Calculated properties

Gd2Mo3O12 (space group Pba2) by r2SCAN meta-GGA => first moment of the normalized gadolinium partial phonon density of states 130 1/cm, first moment of the normalized molybdenum partial phonon density of states 302 1/cm, first moment of the normalized oxygen partial phonon density of states 424 1/cm